First-principles data

compound; symmetry; system; theory; result
cubic ordered AlSb0.125As0.875; F-43m; cadmium on the aluminum site, an ordered alloy, on the 16e site with 3 As + 1 Sb neighbours at a mean 2.49 Å; HSE06; "nearest-neighbour Cd–As distance, charge state 0 2.57 Å; off-centre displacement of the Cd atom at charge 0 0.14 Å; nearest-neighbour Cd–As distance, charge state -1 2.59 Å; off-centre displacement of the Cd atom at charge -1 0.08 Å"
cubic ordered In0.75Al0.25As; P-43m; cadmium on the aluminum site, an ordered alloy; HSE06; "nearest-neighbour Cd–As distance, charge state -1 2.62 Å; off-centre displacement of the Cd atom at charge -1 0.01 Å"